Calculated properties

| formula | symmetry | case | method | result |
|---|---|---|---|---|
| SrAg2O2 | I41/amd | - | r²SCAN+D4 | direction-averaged hole mass m_h (harmonic mean) 0.568 m_0 |
| Sc4Ir2Pt | R-3m | - | r²SCAN+SOC | DOS within ~0.2 eV of E_F 0.540 states/eV per atom |
| ZnHg2MgSe4 | R3m | +2.4% strain along the [0001] axis, no transverse cell relaxation | r²SCAN | ⟨d_NN⟩ 2.580 Å; shortest Mg–X distance (X in the first shell) 2.591 Å; maximum first-shell bond length around magnesium 2.611 Å |
| ordered Sr0.25Ca0.75S | P4/mmm | +0.75% uniaxial strain parallel to [110] | r²SCAN+D3(BJ) | E_strain 0.544 meV per atom; longitudinal stress in uniaxial tension (+) or compression (−) 0.958 GPa |